[r2SCAN+D3(BJ)] monoclinic Al₃Tl₃Se₅Te (Cm): mean separation ⟨d⟩ between aluminum and its 4 closest neighbors = 2.506 Å
[PBE] monoclinic ordered In₀.₂₅Ga₀.₂₅Al₀.₅Sb (Cm): mean separation ⟨d⟩ between aluminum and its 4 closest neighbors = 2.709 Å
[r2SCAN] monoclinic AlCsS₂ (C2/c): mean separation ⟨d⟩ between aluminum and its 4 closest neighbors = 2.253 Å
[PBE] monoclinic AlScGaInO₆ (Cm): mean separation ⟨d⟩ between aluminum and its 4 closest neighbors = 1.933 Å, mean separation ⟨d⟩ between scandium and its 4 closest neighbors = 1.973 Å
[PBEsol] monoclinic ordered Sc₀.₅Al₀.₅BN₂ (Pm): mean separation ⟨d⟩ between aluminum and its 4 closest neighbors = 1.919 Å, mean separation ⟨d⟩ between scandium and its 4 closest neighbors = 2.037 Å
[PBE] Al3GaP3As (Cm): mean separation ⟨d⟩ between aluminum and its 4 closest neighbors = 2.410 Å
[PBE] monoclinic ordered Al₁.₅Ga₀.₅O₃ (Cm): mean separation ⟨d⟩ between aluminum and its 4 closest neighbors = 1.870 Å, mean separation ⟨d⟩ between gallium and its 4 closest neighbors = 1.848 Å
[PBEsol] monoclinic ordered In₀.₂₅Al₀.₇₅As₀.₅Sb₀.₅ (Pm): mean separation ⟨d⟩ between aluminum and its 4 closest neighbors = 2.574 Å
[PBE] triclinic Ga₂Al₂CaO₇ (P1̄): mean separation ⟨d⟩ between aluminum and its 4 closest neighbors = 1.783 Å
[PBEsol] monoclinic GaAlInN₃ (Cc): mean separation ⟨d⟩ between aluminum and its 4 closest neighbors = 1.895 Å, mean separation ⟨d⟩ between gallium and its 4 closest neighbors = 1.953 Å
[PBEsol] monoclinic ordered AgAl₀.₇₅Ga₀.₂₅SeTe (C2): mean separation ⟨d⟩ between aluminum and its 4 closest neighbors = 2.518 Å, mean separation ⟨d⟩ between gallium and its 4 closest neighbors = 2.530 Å
[PBE] monoclinic ordered Ba₀.₅Ca₀.₅Al₃.₅Ga₀.₅ (P2): mean separation ⟨d⟩ between aluminum and its 4 closest neighbors = 2.684 Å, mean separation ⟨d⟩ between gallium and its 4 closest neighbors = 2.690 Å
[LDA] orthorhombic Ga₅AlAs₂Sb₄ (C222): mean separation ⟨d⟩ between aluminum and its 4 closest neighbors = 2.612 Å
[PBE] orthorhombic ordered Al₀.₅In₀.₅P₀.₅As₀.₅ (I2₁2₁2₁): mean separation ⟨d⟩ between aluminum and its 4 closest neighbors = 2.436 Å
[PBE] triclinic In₄Al₂As₅P (P1): mean separation ⟨d⟩ between aluminum and its 4 closest neighbors = 2.478 Å
[r2SCAN] AlIn3Ga2As6 (P1): mean separation ⟨d⟩ between aluminum and its 4 closest neighbors = 2.474 Å
[PBE] monoclinic ordered Al₀.₇₅Ga₀.₂₅N (Pm): mean separation ⟨d⟩ between aluminum and its 4 closest neighbors = 1.908 Å
[PBEsol] triclinic GaAlIn₄P₆ (P1): mean separation ⟨d⟩ between aluminum and its 4 closest neighbors = 2.392 Å
[PBE] monoclinic GaAlIn₄As₃Sb₃ (Cm): mean separation ⟨d⟩ between aluminum and its 4 closest neighbors = 2.597 Å, mean separation ⟨d⟩ between gallium and its 4 closest neighbors = 2.635 Å
[PBEsol] monoclinic GaIn₃Al₂N₆ (Cm): mean separation ⟨d⟩ between aluminum and its 4 closest neighbors = 1.916 Å, mean separation ⟨d⟩ between indium and its 4 closest neighbors = 2.155 Å
[r2SCAN] monoclinic In₃AlGa₂P₄As₂ (Cm): mean separation ⟨d⟩ between aluminum and its 4 closest neighbors = 2.419 Å, mean separation ⟨d⟩ between indium and its 4 closest neighbors = 2.564 Å
[PBEsol] orthorhombic ordered In₀.₅Al₀.₂₅Ga₀.₂₅As₀.₇₅Sb₀.₂₅ (Pmm2): mean separation ⟨d⟩ between aluminum and its 4 closest neighbors = 2.498 Å
[PBEsol] Al3InGa2As6 (P1): mean separation ⟨d⟩ between aluminum and its 4 closest neighbors = 2.465 Å
[r2SCAN] Al5In3P4As4 (P1): mean separation ⟨d⟩ between aluminum and its 4 closest neighbors = 2.430 Å